Simulation summary

The reaction MoCl5 → MoCl4* + Cl* at a full inhibitor layer of ethanol (bound by EtOH → C2H5O* + H*; 5.1 per nm²) on clean (001) surface of C54-type TiSi$_2$ (supercell area 1.57 nm², p$_{gas}$ = 10 Pa) was studied in transition-state theory on optB88-vdW//r2SCAN+rVV10 (remark: not checked against measurements; from a constrained structure, not a true saddle; the adsorbed precursor is ionized, so this holds only at about one per cell; the inhibitors move aside, over an unknown barrier; the slab has a lower form; the top may be a constrained point on the way into the layer; with estimated vibrations), where its Arrhenius activation energy of the reaction from the adsorbed state at 400 °C equals 0.63 eV, its log10(k/s⁻¹) from the adsorbed state at 400 °C equals 7.4 and its lg(r$_f$ / s⁻¹) per site, reverse reaction excluded, T = 400 °C equals 3.9.
Within optB88-vdW//r2SCAN+rVV10, the reaction [C4H9S]* + MoO2(acac)2 → acac* + [C4H9S]MoO2(acac) (MoO2(acac)2 = bis(acetylacetonato)dioxomolybdenum) at a full inhibitor layer of butanethiol (bound by BuSH → C4H9S* + ½ H2; 6.1 per nm²) on bare W(110) (1.48 nm² cell) (remark: not checked against measurements; from a constrained structure, not a true saddle; its electronic state is in doubt) is found to have a transition-state energy relative to the separated reactants of 7.72 eV and a barrier height measured from the adsorbed state of 8.61 eV.